Calculated properties

crystal; space group; system; functional; net magnetic moment of the simulation cell (spin only) [μ_B]; largest atomic spin magnetic moment [μ_B]
Pb3Hf2TiO9; P3m1; neutral Ti-on-Pb antisite (site 1 of 3), 30-atom cell; TASK; 2; 1.536